DFT results

r2SCAN on HSE06 geometries run on 4H-SiC (P6_3mc), (Cl_C + Si_C) complex, 4H polytype, charge +2, spin 1/2, on the hexagonal site of C and the quasi-cubic site of C, about Cs symmetry, nucleus: Si with 3 C at 1.84 Å, 1 Cl at 2.54 Å and 3 Si at 2.62 to 2.64 Å, with the most spin (remark: the isotropic part lacks core polarization) finished: isotropic HFCC of ²⁹Si = -166 MHz, anisotropic ²⁹Si hyperfine constant b (A∥ = a + 2b) = -47.2 MHz